{"formula": "SnGeO4", "sg": "C2/m", "case": "neutral Ge vacancy, 36-atom cell, from the pure elements", "xc": "DFT-HSE06", "E_form [eV]": 11.71}
{"formula": "IrSF", "sg": "R3m", "case": "Sb_S defect, 1 in 16", "xc": "DFT-PBEsol", "remark": "doubtful: it includes the strain energy of another functional's geometry", "energy of substitution [eV]": 1.87}